- PrGeBO5 (P3_1): r2SCAN shifted to the HSE06 gap (remark: 4f levels left out) direct absorption onset at α = 1 μm⁻¹ 6.59 eV, calculated offset of the absorption onset above the band gap 0.55 eV, direct absorption onset at α = 10 μm⁻¹ 7.23 eV, α_direct at λ = 589 nm 0.00 per μm, photovoltaic efficiency limit of a 0.5 μm film from direct optical transitions 0.0 %
- Rb2GaTiCl6 (C2/m): r2SCAN+U+rVV10 shifted to the HSE06 gap direct absorption onset at α = 1 μm⁻¹ 3.05 eV, calculated offset of the absorption onset above the band gap 0.25 eV, direct absorption onset at α = 10 μm⁻¹ 3.20 eV, α_direct at λ = 589 nm 0.00 per μm, photovoltaic efficiency limit of a 0.5 μm film from direct optical transitions 4.5 %